1T-titanium(IV) selenide by r2SCAN meta-GGA => density of states within about 0.2 eV of the Fermi energy 0.230 states/eV per atom, mean Fermi velocity ⟨v_F⟩ 3.257 10⁵ m/s
CoAl6 (100) surface (C2/m), thickness t = 8.6 Å by r2SCAN meta-GGA => density of states within about 0.2 eV of the Fermi energy 0.438 states/eV per atom
Fe2SSe (P4mm), sheet, 1 layer thick by rev-vdW-DF2 => density of states within about 0.2 eV of the Fermi energy 0.614 states/eV per atom
cubic palladium diselenide (110) surface, thickness t = 6.6 Å by DFT-LDA => density of states within about 0.2 eV of the Fermi energy 0.627 states/eV per atom